Computed values

[r²SCAN+rVV10] K2CdGeSe4 (space group No. 121): nearest neighbours (Ge–Se) = 2.38 Å, nearest neighbours (Cd–Se) = 2.68 Å, nearest neighbours (K–Se) = 3.31 Å